DFT results

r2SCAN+rVV10//rev-vdW-DF2 predicts that the reaction cyclo[CH(SiH2)CHCHCHCH]* → (Cp)* + SiH2* on Ni/Si-terminated NiSi(010) (axes b < a < c) (remark: the same calculation in rev-vdW-DF2 missed its lab check) has an intrinsic activation energy of the surface step, from the adsorbed reactant of 0.75 eV.
RPBE//rev-vdW-DF2 predicts that the reaction CH3* → CH2* + H* on Mo/N-terminated β-Mo2N(001) has an intrinsic activation energy of the surface step, from the adsorbed reactant of 0.76 eV.
r2SCAN+rVV10//rev-vdW-DF2 gives CH2CNCH2(ads) → CH2N(ads) + CH2C(ads) on Al-terminated theta-CuAl2(001) (remark: the same calculation in rev-vdW-DF2 missed its lab check; the surface itself rearranges; the barrier may be too low, as DFT didn't follow the whole path) an intrinsic activation energy of the surface step, from the adsorbed reactant of 1.43 eV.
r2SCAN+rVV10//rev-vdW-DF2 predicts that the reaction chd* → cyclo[CH2CHCHCHCHCH]* + H* on Mo(111) (chd: 1,3-cyclohexadiene) (remark: the same calculation in rev-vdW-DF2 missed its lab check) has an intrinsic activation energy of the surface step, from the adsorbed reactant of 0.31 eV and a transition-state level on the energy profile, with the gas-phase reactant as zero of -2.51 eV.